Calculated properties

Q: What does r2SCAN meta-GGA give for a Zn atom (bonded to 4 O; 3.99 Å from the defect) at an O vacancy with one H 3.4 Å away (charge -1; as H on metal; the missing O was bonded to 3 In and 1 Zn; the metals nearest to the vacant site are Zn at 1.6 Å, In at 1.9 Å, In at 1.9 Å, In at 2.8 Å and In at 3.4 Å) in amorphous In-Zn mixed oxide with a molar In-to-Zn ratio of 1:1 (remark: such values missed their lab check; a learned potential made the glass; it may ionize in a larger cell; metals trap two of the electrons, and in HSE06 such forms are almost never as stable as charge +1; the sign means little, as η is near 1)?
A: The electric quadrupole interaction constant C_Q(⁶⁷Zn) is 15.9 MHz and the η_Q is 0.91.

Q: What does LAK on r²SCAN geometries give for an O atom (bonded to 3 Ga; 2.44 Å from the defect) at an O vacancy holding one H (charge -1; as H on metal; the missing O was bonded to 1 Ga and 3 Zn; nearest metals Ga at 1.6 Å, Zn at 1.8 Å, Zn at 2.1 Å, Zn at 2.7 Å and Ga at 3.2 Å) in amorphous Ga-Zn mixed oxide with a molar Ga-to-Zn ratio of 1:5 (remark: such values missed their lab check; a learned potential made the glass; metals trap two of the electrons, and in HSE06 such forms are almost never as stable as charge +1)?
A: The nuclear quadrupole coupling constant C_Q of ¹⁷O is 5.18 MHz.

Q: What does LC-ωPBE-D3(BJ)/SMD//B3LYP-D4 give for the aqueous cleavage of the Si-Si bond of Si(SiH3)(OH)2-SiH3 (a cluster model of silicon) by OH⁻ (1 further explicit water, etchant at 1 mol/L, associative path) (remark: this method missed its lab check; with so few waters the separated reactants lie too high, so the etchant seems too reactive)?
A: The free energy of the pre-reaction complex with respect to the isolated reactants at 25 °C is -23.2 kJ/mol, the free energy of activation from the separated reactants to the first transition state at 25 °C (Si–O bond formation with 2 hydrogen transfers) is 18.7 kJ/mol, the Gibbs free energy of the first intermediate (adduct) relative to the separated reactants at 25 °C is -11.7 kJ/mol, the free energy of the Si–Si cleavage transition state TS2 at 25 °C relative to the reactants at infinite separation is 1.6 kJ/mol, the Gibbs energy of the 2nd intermediate with respect to the infinitely separated reactants at 25 °C (bond ruptured, new group attached to the centre) is -30.1 kJ/mol and the Gibbs free energy of TS3 (H transfer) relative to the separated reactants at 25 °C is -23.2 kJ/mol.

Q: What does rev-vdW-DF2 give for adsorbed SiH₂CH₃ on tetragonal MoSi₂(112) (Si termination, 12.1 O/nm² preadsorbed) (1.24 nm² cell) (remark: the surface itself rearranges; the layer has a lower arrangement that the search missed; may include a further rebuilding of the surface)?
A: The shortest Si(adsorbate)–Si(surface) bond length is 2.38 angstrom, the d_C–H of the adsorbed species is 1.10 angstrom, the d_C–Si of the adsorbed species is 1.88 angstrom and the d_Si–H of the adsorbed species is 1.50 angstrom.

Q: What does harmonic transition-state theory on r²SCAN+rVV10//rev-vdW-DF2 give for the reaction N2H4* → 2 NH2* on Mo(321) precovered with 2.7 CH2CHCH2 per nm² (1.11 nm² cell) (remark: the same calculation in rev-vdW-DF2 missed its lab check on clean surfaces' barriers; the layer rearranges into a higher form than its reference, and a lower one may exist)?
A: The base-10 logarithm of the forward reaction rate constant in s⁻¹ at 200 °C is 12.4, the base-10 logarithm of the forward reaction rate constant in s⁻¹ at 300 °C is 12.6 and the base-10 logarithm of the forward reaction rate constant in s⁻¹ at 400 °C is 12.8.

Task: estimate the ωB97M-V/C-PCM//B3LYP-D4 with no outer waters result for the aqueous equilibrium [Ag(C3H2O4)(H2O)2]⁻ + C3H2O4²⁻ ⇌ [Ag(C3H2O4)2]³⁻ + 2 H2O (ligand, in any protonation state: malonate) (remark: the same calculation in ωB97M-V/SMD missed its lab check).
Answer: log K for binding at 25 °C 4.0

Task: estimate the PBEsol on HSE06 geometries result for a defect pair of a manganese substitutional on gallium and lithium in an interstitial position in gallium nitride (charge 0, spin 5/2, about Cs symmetry, nucleus: Ga with 4 N at 1.93 to 1.96 Å, 3.14 Å from the atom with the most spin, mean of 2 alike) (remark: the isotropic part lacks core polarization).
Answer: A_iso(⁶⁹Ga) 8.57 MHz and ⁶⁹Ga anisotropic hyperfine parameter b (A∥ = a + 2b) 0.61 MHz

Q: What does dielectric-dependent r²SCAN hybrid on r²SCAN geometries give for Ta_Si at the C-core Lomer edge dislocation in cubic silicon carbide (F4̄3m) (Burgers vector 1/2⟨110⟩, line along ⟨110⟩, glide plane (001), core structure: 5/7 ring, one defect per 12.3 Å of line) (remark: the same calculation in r2SCAN missed its lab check in Si; the crystal between the cell's cores is strongly sheared)?
A: The dislocation binding energy of the defect with charge +1, positive if attractive is 1.36 eV.

Task: estimate the r2SCAN meta-GGA result for an In atom (bonded to 6 O; 2.62 Å from the defect) at an O vacancy holding two H (charge +2; as one H on metal and a hydroxyl; the missing O was bonded to 3 In; nearest metals In at 2.0 Å, In at 2.1 Å, In at 2.3 Å, Zn at 3.4 Å and In at 3.6 Å) in amorphous In-Zn oxide (In:Zn = 5:1) (remark: such values missed their lab check, which had only other elements; a learned potential made the glass).
Answer: indium-115 quadrupolar coupling C_Q -255 MHz and η_Q 0.87

Q: What does HISS give for interstitial H near the interface of amorphous La2O3 on amorphous SiO2 (1.6 Å into the amorphous La2O3 from interface 2, bonded to 1 La + 1 O at charge +1, bonded to 3 La at charge -1) (remark: one site in one model; shallow levels aren't counted)?
A: The q(E_F = E_VBM), a-La₂O₃ is 1 e and the stable charge state at the CBM of amorphous La₂O₃ is -1 e.

Task: estimate the ωB97M-V//ωB97X-D3(BJ) result for the gas-phase dissociation BMe3(NHMe2)⁺ → BMe3⁺ + HNMe2 (remark: not checked against measurements).
Answer: ΔE of dissociation at 0 K 2.33 eV

Q: What does rev-vdW-DF2//r²SCAN+rVV10 give for the reaction O-H* + O-Mn(EtCp)* → (O)2Mn* + EtCpH (later ligand exchange; following O-H* + Mn(EtCp)2 → O-Mn(EtCp)* + EtCpH; the grafted Mn is bonded to one O and one OH of the surface) on a-SiO₂ with 4.1 OH/nm² (1.45 nm² cell) (remark: not checked against measurements; one patch of a glass that a learned potential made; the reference surface isn't in its lowest form)?
A: The product desorption energy is 1.18 eV.

Task: estimate the BEEF-vdW on rev-vdW-DF2 geometries result for an ordered monolayer of the alkyne C6H10 (R-C≡CH → RCC* + ½ H2, R = butyl) on pristine Ir(111) (5.24 molecules per nm², 1 per cell) (remark: this kind of calculation missed its lab check; such changes were mostly too negative).
Answer: coating-induced work function change -2.46 eV

Task: estimate the optB88-vdW//rev-vdW-DF2 result for the reaction CHCCH2O* → CHCCHO* + H* on Co(0001) (remark: the same calculation in rev-vdW-DF2 missed its lab check).
Answer: forward activation barrier from the adsorbed reactant 0.67 eV

Task: estimate the binary-encounter-Bethe (BEB) theory on G0W0 levels//ωB97X-D3(BJ) result for gaseous Co(NMe2) (name: (dimethylamido)cobalt) (remark: not checked against measurements; a ground state's spin is unsure; spin-contaminated).
Answer: σ_ion (total, electron impact, 8 eV) 0.166 Å², σ_ion (total, electron impact, 10 eV) 0.826 Å², σ_ion (total, electron impact, 12 eV) 1.59 Å², σ_ion (total, electron impact, 15 eV) 3.03 Å², σ_ion (total, electron impact, 20 eV) 5.84 Å² and σ_ion (total, electron impact, 30 eV) 9.72 Å²

Task: estimate the r²SCAN-D4/SMD//B3LYP-D4 with no outer waters and a literature proton hydration energy result for the aqueous half-reaction [Ru(NH3)6(H2O)]⁴⁺ + e⁻ ⇌ [Ru(NH3)6]³⁺ + H2O (remark: the same calculation in ωB97M-V/SMD missed its lab check; the method's mean absolute error on like measurements is 0.26 V).
Answer: E° vs SHE 2.24 V